Computed values

Calculations on the (112) surface of AgBiCr2O8 in I-4 (ending in O over O and O, from the bulk band edges) with DFT (r2SCAN) yield an electron affinity of 5.56 eV.

Calculations on N_O in BaO7P2Zn in P-1 (2i position, fractional coordinates 0.27, 0.63, 0.09) with r²SCAN with HSE06 band edges yield a transition level above valence band (+1/0) of 0.48 eV, a transition level below conduction band (+1/0) of 6.03 eV, a transition level above valence band (0/-1) of 2.37 eV and a transition level below conduction band (0/-1) of 4.14 eV.

Calculations on Ce_Cd in ordered CdSiAs0.5P1.5 in C2 (under the most favorable growth conditions for the defect) with r²SCAN with HSE06 band edges yield a formation energy with Fermi level at valence band top (charge +2) of 1.07 eV, a formation energy with Fermi level at valence band top (charge +1) of 0.95 eV, a formation energy with Fermi level at valence band top (charge 0) of 2.84 eV, a formation energy with Fermi level at valence band top (charge -1) of 4.79 eV and a formation energy with Fermi level at valence band top (charge -2) of 7.13 eV.

Calculations on the (10-14) surface of ZrNb3(PO4)6 in R3 (ending in 2 O over 2 P, from the bulk band edges) with DFT (r2SCAN) yield an electron affinity of 5.52 eV.

With DFT (r2SCAN), we obtain for a substitutionally disordered alloy of YTa0.75Nb0.25O4 in C2/c a mean nearest neighbour distances (Nb–O) of 1.89 Å and a mean nearest neighbour distances (Ta–O) of 1.90 Å.

Calculations on Al_Mg in F2Mg2O3Se in Pnma (under the most favorable growth conditions for the defect) with r²SCAN with HSE06 band edges yield a formation energy with Fermi level in mid gap of 1.42 eV.

Calculations on the (101) tetragonal FOY surface (outermost layer OF, subsurface Y) with DFT (r2SCAN) yield an outer atoms move out from slab middle (O) of 0.00 Å and an outer atoms move out from slab middle (F) of -0.06 Å.

With r²SCAN+U, we obtain for the (001) surface of Cs2CrH4F10 in P21/c (ending in half a plane of F over H, half a plane of F and Cs, from the bulk band edges) an ionization energy of 8.17 eV.

With hybrid DFT (HSE06), we obtain for Mn_Hf in Hf3N2O3 in Cm (Wyckoff position 2a (0.05, 0, 0.68)) a transition level above valence band (+2/+1) of 0.00 eV, a transition level below conduction band (+2/+1) of 4.43 eV, a transition level above valence band (+1/0) of 0.25 eV, a transition level below conduction band (+1/0) of 4.18 eV, a transition level above valence band (0/-1) of 0.84 eV and a transition level below conduction band (0/-1) of 3.59 eV.

Calculations on F on Te's site in HgBeTe2 in I-42d (in the growth that favours it most) with r²SCAN+rVV10 with HSE06 band edges yield a formation energy with Fermi level in mid gap of 1.73 eV.

With DFT (r2SCAN), we obtain for the (001) AgSeTl surface in Pnma (outermost layer Tl, subsurface Se, from the bulk band edges) an ionization energy of 4.23 eV.

Calculations on vanadium replacing Ca in B6Ca2O11 in P21/c (at (0.42, 0.16, 0.64) on a 4e lattice site) with r²SCAN with HSE06 band edges yield a unpaired electrons (charge +3) of 0.00, a unpaired electrons (charge +2) of 1, a unpaired electrons (charge +1) of 2, a unpaired electrons (charge 0) of 3, a unpaired electrons (charge -2) of 3 and a unpaired electrons (charge -3) of 4.

With hybrid DFT (HSE06), we obtain for the (001) surface of Pb3SnTe4 in P4/mmm (ending in PbTe over PbTe and SnTe, from the bulk band edges) an electron affinity of 3.67 eV.

With DFT (r2SCAN), we obtain for the (010) surface of Ag2ZnSiS4 in Pc (ending in S over AgZnS, from the bulk band edges) an ionization energy of 6.18 eV.

With hybrid DFT (HSE06), we obtain for the (011) As2Fe2H2O10Zn surface in P21/c (outermost layer O, subsurface half a plane of Zn and OH, from the bulk band edges) an electron affinity of 4.70 eV.

Calculations on the (110) surface of löllingite (As2Fe) (outermost layer As, subsurface As and 2 Fe, from the bulk band edges) with hybrid DFT (HSE06) yield an ionization energy of 5.82 eV.